Computed values

Calculations on an O atom (neighbours Ga at 1.83 Å (which has 4 O), Ga at 1.85 Å (4 O), In at 2.09 Å (6 O); 3.5 Å from the defect) at an O vacancy (charge +2; the missing O was bonded to 1 In and 2 Ga; nearest metals In at 2.4 Å, Ga at 2.5 Å, Ga at 2.6 Å, Ga at 2.8 Å and Ga at 3.2 Å) in amorphous indium gallium oxide with an atomic In:Ga ratio of 1:2 (broadening = 1 eV, energy calibrated to expt. ZnO peak) with LAK with a full core hole on r²SCAN geometries (remark: such values missed their lab check; a learned potential made the glass; includes a lasting rearrangement of the glass) yield an onset of the O K-edge absorption (where the cross-section reaches 0.25 Mb) of 532.72 eV, a centroid of the O K-edge absorption (over 528 to 548 eV) of 538.87 eV, a peak energy of the O K-edge absorption (1st of 3 peaks) of 535.1 eV, a peak energy of the O K-edge absorption (2nd of 3 peaks) of 538.8 eV and a peak energy of the O K-edge absorption (3rd of 3 peaks) of 544.7 eV.